Simulation summary

Calculations on CaPbTi2O6 (Amm2) with GGA-PBEsol yield a shear modulus of 46 GPa and a Young's modulus of 117 GPa.
With r²SCAN, we obtain for LaAuO3 (P21/c) a shear modulus of 40 GPa and a Young's modulus of 106 GPa.
With r²SCAN, we obtain for YRh2 (Fd-3m) a shear modulus of 67 GPa and a Young's modulus of 176 GPa.
Calculations on Mg2Al3B10 (P6/mmm) with r²SCAN yield a shear modulus of 126 GPa and a Young's modulus of 307 GPa.
With r²SCAN, we obtain for YCu4Si3 (P4/mmm) a shear modulus of 65 GPa and a Young's modulus of 166 GPa.
Calculations on AgZn2AlTe4 (I-42m) with r²SCAN yield a shear modulus of 21 GPa and a Young's modulus of 56 GPa.
Calculations on Mg5ZnO6 (C2/m) with r2SCAN+U yield a shear modulus of 122 GPa and a Young's modulus of 295 GPa.
Calculations on Sc4Cr2O9 (P-3c1) with r2SCAN+U yield a shear modulus of 93.2 GPa and a Young's modulus of 242 GPa.
With r2SCAN+U, we obtain for Ca2Mo3O8 (P-1) a shear modulus of 48 GPa and a Young's modulus of 129 GPa.
Calculations on YMo2Fe5Co5 (P-1) with r²SCAN yield a shear modulus of 61 GPa and a Young's modulus of 162 GPa.
Calculations on MgGeO3 (Pbca) with DFT-LDA yield a shear modulus of 63 GPa and a Young's modulus of 163 GPa.
Calculations on TlIBr (Pnna) with r2SCAN+rVV10 yield a shear modulus of 4 GPa and a Young's modulus of 12 GPa.
With r²SCAN, we obtain for La2Fe2Te5 (Cmc21) a shear modulus of 26 GPa and a Young's modulus of 66 GPa.
Calculations on orthorhombic LaTaO4 with r2SCAN+rVV10 yield a shear modulus of 73 GPa and a Young's modulus of 188 GPa.
Calculations on MnAl3 (I4/mmm) with r2SCAN+rVV10 yield a shear modulus of 75 GPa and a Young's modulus of 174 GPa.
With r²SCAN, we obtain for ScIr3B (Pm-3m) a shear modulus of 131 GPa and a Young's modulus of 337 GPa.